CoPd2Ni4 (R3m) by SOGGA => total magnetic moment per atom 0.70 μB per atom
Ba3NbFe2S9 (P-3m1), at 0.5 GPa by OFR2 => total magnetic moment per atom 0.52 μB per atom
FePd2 (Pnma) by DFT-PBEsol => total magnetic moment per atom 1.25 μB per atom
triclinic C$_{14}$H$_{16}$Cu$_2$N$_8$S$_4$ (P-1, no. 2), at 0.5 GPa by PBEsol+SOC => total magnetic moment per atom 0.05 μB per atom